BN [F-43m], cleavage on the (100) plane, cut between atomic planes 0.90 Å apart, with B outermost on one side and N on the other
functional: r²SCAN
remark: may depend on the slab's thickness
maximum local magnetic moment at large rigid separation: 0.23 μB

ruthenium metal [P63/mmc, hexagonal], free-standing 0.68 nm thick (11-20) film, 5 atomic layers, with 5 N atoms/nm² adsorbed in an ordered layer on the top face
functional: PBEsol on rescaled r²SCAN geometries
remark: functionals differ widely on its moments
largest local magnetic moment on any atom: 0.00 μB

TaN [P-6m2], cleavage through a sheet of S on N sites in the (10-10) plane, WC-type structure, 2.95 S per nm² or 1 per 4 primitive cells of the plane, neutral cell, cut between atomic planes 1.70 Å apart, with N outermost on one side and Ta on the other
functional: r²SCAN
remark: r2SCAN probably overstates the clean faces' magnetism
max. atomic magnetic moment (rigid opening displacement δ = 1.4 Å): 0.68 μB
max. atomic magnetic moment (rigid opening displacement δ = 2.2 Å): 0.41 μB
maximum local magnetic moment at large rigid separation: 0.14 μB

Al2Sc [Fd-3m], free-standing 1.19 nm diameter [110] nanowire, 33 atoms per repeat, as Al22Sc11
functional: PBEsol on rescaled r²SCAN geometries
largest local magnetic moment on any atom: 0.31 μB
lowest signed atom-resolved magnetic moment (positive along the largest moment): 0.00 μB
sum of local magnetic moments per 33-atom cell: 2.00 μB

ScAl [Pm-3m], free-standing 0.47 nm diameter [100] nanowire, 3 atoms per repeat, as Al2Sc
functional: r²SCAN
remark: the relaxation wasn't fully converged; magnetic here, unlike the bulk, perhaps spuriously
largest local magnetic moment on any atom: 0.34 μB
lowest signed atom-resolved magnetic moment (positive along the largest moment): 0.01 μB
sum of local magnetic moments per 3-atom cell: 0.36 μB

metallic rhodium [Fm-3m, cubic], cleavage through a sheet of Pt on Rh sites in the (111) plane, 4.0 Pt per nm² or 1 per 4 primitive cells of the plane, neutral cell, cut between atomic planes 2.19 Å apart
functional: r²SCAN
remark: r2SCAN probably overstates the clean faces' magnetism
max. atomic magnetic moment (rigid opening displacement δ = 1.4 Å): 0.42 μB
max. atomic magnetic moment (rigid opening displacement δ = 2.2 Å): 0.54 μB
maximum local magnetic moment at large rigid separation: 0.53 μB

iridium monosilicide [Pnma, orthorhombic], cleavage on the (010) plane, MnP-type structure, axes b < a < c, cut between atomic planes 1.63 Å apart, with Ir and Si outermost on both sides
functional: r²SCAN
remark: r2SCAN probably overstates the clean faces' magnetism
max. atomic magnetic moment (rigid opening displacement δ = 2.6 Å): 0.19 μB
max. atomic magnetic moment (rigid opening displacement δ = 3.6 Å): 0.24 μB
maximum local magnetic moment at large rigid separation: 0.25 μB

Ti2AlC [P63/mmc, hexagonal], cleavage on the (0001) plane, MAX-phase structure, cut between atomic planes 2.28 Å apart, with Ti outermost on one side and Al on the other
functional: r²SCAN
remark: r2SCAN probably overstates the clean faces' magnetism
max. atomic magnetic moment (rigid opening displacement δ = 1.4 Å): 0.42 μB
max. atomic magnetic moment (rigid opening displacement δ = 1.9 Å): 0.50 μB
max. atomic magnetic moment (rigid opening displacement δ = 2.6 Å): 0.53 μB
max. atomic magnetic moment (rigid opening displacement δ = 3.6 Å): 0.53 μB
maximum local magnetic moment at large rigid separation: 0.52 μB

molybdenum disilicide [I4/mmm, tetragonal], free-standing 2 nm diameter [110] nanowire, 106 atoms per repeat, as Mo36Si70
functional: r²SCAN
remark: magnetic here, unlike the bulk, perhaps spuriously; functionals differ widely on its moments; its moments gain little, and may vanish with more k-points
largest local magnetic moment on any atom: 0.23 μB
lowest signed atom-resolved magnetic moment (positive along the largest moment): -0.01 μB
sum of local magnetic moments per 106-atom cell: 1.02 μB

dinickel silicide [Pnma, orthorhombic], free-standing 0.76 nm diameter [001] nanowire, 30 atoms per repeat, as Ni20Si10
functional: RPBE on rescaled r²SCAN geometries
largest local magnetic moment on any atom: 0.22 μB
lowest signed atom-resolved magnetic moment (positive along the largest moment): 0.00 μB
sum of local magnetic moments per 30-atom cell: 1.56 μB

niobium phosphide [I41md, tetragonal], free-standing 1.71 nm diameter [100] nanowire, 48 atoms per repeat, as Nb24P24
functional: r²SCAN
remark: magnetic here, unlike the bulk, perhaps spuriously
largest local magnetic moment on any atom: 0.76 μB
lowest signed atom-resolved magnetic moment (positive along the largest moment): -0.62 μB
sum of local magnetic moments per 48-atom cell: 1.07 μB

hafnium mononitride [Fm-3m, cubic], free-standing 1.28 nm diameter [110] nanowire, 36 atoms per repeat, as Hf18N18
functional: r²SCAN
remark: magnetic here, unlike the bulk, perhaps spuriously; another spin state competes
largest local magnetic moment on any atom: 0.43 μB
lowest signed atom-resolved magnetic moment (positive along the largest moment): -0.43 μB
sum of local magnetic moments per 36-atom cell: 0.41 μB